Calculated properties

[r2SCANh] hexagonal InN6Re3 (P6_322): calculated minimum direct energy gap = 1.13 eV, calculated electronic band gap Eg with SOC included = 1.11 eV, density = 10.77 g cm⁻³, E_hull (compound itself excluded from the hull) = -69 meV atom⁻¹
[r2SCAN+rVV10] trigonal AsCsTe2Y2 (P-3m1): calculated band gap = 0.58 eV
[r2SCAN+D4] orthorhombic MoTaTe4 (Pmma): volume per atom = 26.5 Å³/atom
[DFT (r2SCAN)] tetragonal LuV31C31H (I4mm): B0 = 298 GPa
[hybrid DFT (HSE06)] CaBe31Te32 (P-43m): calculated band gap = 2.70 eV
[r2SCAN+rVV10] TlBi4S7 (P-3m1): B0 = 37 GPa
[r2SCAN+U] trigonal Co2CuHO4 (P321): volume per atom = 8.8 Å³/atom
[DFT (r2SCAN)] tetragonal Si16Ta7W(110) surface (I4/mmm): E_surf = 2.28 J/m2